Computed values

At the HISS level, Nb2Ru2CN (Pm) shows a volume of 12.2 A^3/atom.
At the HSE06 hybrid DFT level, AuC2Sc (#38) shows a calculated band gap of 0.00 eV.